Calculated properties

Formula & Symmetry & Case & Method & Remark & Result \\
\hline
BiSbSeTe$_2$ & R-3m, #166 & 2D form, 1 layer & MACE-MPA-0+D3(BJ) (machine-learned potential) & - & formation enthalpy -0.2 eV per atom \\
In$_4$AsNSb$_2$ & Pm, #6 & - & DFT-r2SCAN & - & crystal density 5.941 g cm⁻³; mean distance to the closest neighbouring atom 2.465 angstrom; unit-cell parameter a 7.004 angstrom; cell length b 4.236 angstrom; cell length c 7.460 angstrom; β (conventional cell) 90.56 degrees \\
ZnRu$_2$W & Fm-3m, #225 & - & DFT-r2SCAN & - & electronic density of states near the Fermi level (within about 0.2 eV) 0.119 states/eV per atom \\
Pd$_4$Ca$_3$SrP$_4$ & Pmm2, #25 & - & MACE-MPA-0 (machine-learned potential) & - & bulk modulus 75 GPa \\
Hg$_2$Cd$_3$S$_2$Te$_3$ & Cm, #8 & - & DFT-r2SCAN & - & average volume per atom 31 Å^3/atom \\
BiPdCa(110) surface & F-43m, #216 & 7.1 Å film & MS-PBEl & doubtful: it includes the strain energy of another functional's geometry & surface energy per unit area 0.7 J/m² \\
La$_8$Sb$_3$As$_2$S$_3$ & C2/m, #12 & - & DFT-HSE06 & - & v$_t$ (polycrystal) 2.600 km s⁻¹; Debye temperature from elastic constants 276.5 K \\
SnInLa$_4$Ge$_4$ & P4/m, #83 & - & WC & - & electronic density of states near the Fermi level (within about 0.4 eV) 0.473 states/eV per atom \\
RuBa$_3$Sb$_2$O$_6$ & P-3m1, #164 & - & DFT-PBEsol & - & average volume per atom 16 Å^3/atom \\
Cu$_2$Te$_2$O$_5$Cl$_2$ & P-4, #81 & Br$_{Cl}$, 1 in 8 & HSEsol & not the ground state & calculated gap between the highest occupied and lowest unoccupied levels 2.908 eV; net spin magnetic moment per cell 8 μ_B; maximum site-projected spin moment 0.724 μ_B \\
ZrI$_2$Cl & Ama2, #40 & - & r2SCAN+D3(BJ) & - & unit-cell parameter a 6.340 angstrom; cell length b 7.298 angstrom; cell length c 12.39 angstrom \\
ScLa$_3$Sr$_3$Se$_8$ & R-3m, #166 & neutral V$_{La}$, 30-atom cell, from the pure elements & AM05 & doubtful: it includes the strain energy of another functional's geometry & defect formation energy 2.8 eV \\